| crystal | space group | case | method | remark | formation energy [eV per atom] |
|---|---|---|---|---|---|
| Nb₄TaSi₃ | I4/mcm | - | DFT-HSE06 | doubtful: it includes the strain energy of another functional's geometry | -0.75 |
| Ru₂CaO₆ | P3̄1m | - | DFT-r2SCAN | doubtful: it includes the strain energy of another functional's geometry | -1.60 |
| NbHf₃N₄ | R3̄m | - | PET-OMat-S (machine-learned potential) | - | -1.61 |
| Cu2CdGeSe3S | Cm | - | DFT-r2SCAN | - | -0.44 |
| CuAgTeO | P4/nmm | - | DFT-PBEsol | - | -0.21 |
| CoI₃ | R3̄ | - | rVV10 | - | -0.52 |
| PtSn₃Zr₂Se₆Te₆ | Cm | - | PET-OMAD-S (machine-learned potential) | doubtful: it includes the strain energy of another functional's geometry | -0.48 |
| HfMgN₂ | R3̄m | - | DFT-HSE06 | doubtful: it includes the strain energy of another functional's geometry | -1.62 |
| ordered MoS₀.₅Te₁.₅ | Pmn2₁ | - | SCAN+rVV10 | - | -0.43 |
| InPd₃Hf₂ | P3̄m1 | - | r2SCAN+rVV10 | - | -0.71 |
| GaLa₅Se₄ | I4/m | - | MACE-MPA-0 (machine-learned potential) | - | -1.74 |
| W5Mo | C2/m | - | PET-OMat-S (machine-learned potential) | - | 0.00 |
| ordered ZrPdCuGa₀.₅Al₀.₅ | P4̄m2 | - | TM | doubtful: it includes the strain energy of another functional's geometry | -0.56 |
| Al₃Cu₃Ni₂ | P6̄2m | - | DFT-r2SCAN | - | -0.36 |
| Fe₂Ba₃O₈ | R3̄m | - | WC | doubtful: it includes the strain energy of another functional's geometry | -2.16 |
| Pt₄HfS₄Se₆ | C2/m | atomically thin sheet, 1-layer | DFT-r2SCAN | doubtful: it includes the strain energy of another functional's geometry | -0.69 |
| Ru10SiGe | C2/m | - | LAK | doubtful: it includes the strain energy of another functional's geometry | 0.05 |
| ordered Hf₀.₅Ti₀.₅Te₃ | P1 | - | r2SCAN+D3(BJ) | - | -0.65 |
| Nb4Pt | C2/m | - | SOGGA | doubtful: it includes the strain energy of another functional's geometry | -0.23 |
| Pd2AuSn4 | R-3m | - | r2SCAN+SOC | doubtful: it includes the strain energy of another functional's geometry | -0.34 |
| Al₄GaNAs₄ | Cm | - | DFT-HSE06 | - | -0.55 |
| WAg₂Se₄ | I4̄2m | atomically thin sheet, 1-layer | r2SCAN+rVV10 | - | -0.13 |
| AlCuSc₂ | P4/mmm | - | SevenNet-l3i5 (machine-learned potential) | - | -0.39 |
| IrCo₅Nb₂ | I4/mmm | - | DFT-r2SCAN | - | -0.10 |
| Ti₄Ba₄P₇N | I4̄2m | - | DFT-r2SCAN | - | -1.25 |
| Sn₂In₃PtY₃ | P6̄2m | - | DFT-r2SCAN | - | -0.80 |
| Cd3HgMg2O6 | P1 | - | revTPSS | doubtful: it includes the strain energy of another functional's geometry | -1.38 |
| RhTa₂Zr₂ | I4/mmm | - | DFT-r2SCAN | - | -0.33 |
| ordered ZnS₀.₂₅Te₀.₂₅Se₀.₅ | Pm | - | DFT-r2SCAN | doubtful: it includes the strain energy of another functional's geometry | -0.77 |
| GaAu₂Y₃ | P4/mmm | - | DFT-PBEsol | - | -0.79 |
| Ga₃Zn₇ | P1̄ | - | DFT-PBEsol | - | 0.04 |
| ordered V₂Al₀.₅Ga₂.₅ | P1 | - | DFT-PBEsol | - | -0.21 |